{"compound": "TlCu7S", "space_group": "P4/nmm, tetragonal", "method": "r2SCAN+rVV10", "shear modulus G [GPa]": 31, "Young's modulus [GPa]": 81}
{"compound": "Sr4ONH2", "space_group": "R-3m, rhombohedral", "method": "r2SCAN+rVV10", "shear modulus G [GPa]": 11, "Young's modulus [GPa]": 30}